Within r2SCAN, orthorhombic SmPdGa (space group Pnma) is found to have a theoretical density of 8.91 g/cc, an energy relative to the most stable decomposition products of -32 meV/atom and a total DOS at the Fermi energy of 0.56 per eV per atom.
Within r2SCAN+rVV10, tetragonal MgHg2ZnTe4 (space group I-4) is found to have a net magnetization of 0.0 μB per atom.
Within r2SCAN+U, NASICON-type MnTi4(PO4)6 is found to have a theoretical smallest direct band-gap energy Eg,dir of 3.05 eV.
Within G₀W₀@r2SCAN, HfSiO4 (space group I41/amd) is found to have a theoretical Eg^dir (G0W0, no excitonic effects) of 8.64 eV.
Within perturbation theory (r2SCAN), CdZn3O4 (space group P-43m) is found to have an optical dielectric constant (AMSET input) of 5.2.
Within r2SCAN+U, CoMnV4O12 (space group C2) is found to have a modulus of rigidity of 30 GPa and a Young modulus of 78 GPa.
Within HSE06, monoclinic PbY2Te4 (space group P2/m) is found to have a formation energy from the elements of -1.3 eV per atom.
cubic Pd7Sb (space group Fm-3m) was studied in r2SCAN, where its net magnetization equals 0.0 μB per atom.